| formula | system | theory | remark | electron-impact ionization rate coefficient (Maxwellian electrons, kT = 2 eV) [m³/s] | electron-impact ionization rate coefficient (Maxwellian electrons, kT = 3 eV) [m³/s] | electron-impact ionization rate coefficient (Maxwellian electrons, kT = 5 eV) [m³/s] | electron-impact ionization rate coefficient (Maxwellian electrons, kT = 10 eV) [m³/s] |
|---|---|---|---|---|---|---|---|
| gaseous Me2SO | name: dimethyl sulfoxide | binary-encounter-Bethe (BEB) theory on G0W0 levels//ωB97X-D3(BJ) | not checked against measurements | 2.6e-16 | 2.1e-15 | 1.4e-14 | 7.3e-14 |
| gaseous CuCl(C2H4) | name: chloro(ethylene)copper | binary-encounter-Bethe (BEB) theory on G0W0 levels//ωB97X-D3(BJ) | not checked against measurements | 3.1e-16 | 2.4e-15 | 1.5e-14 | 7.6e-14 |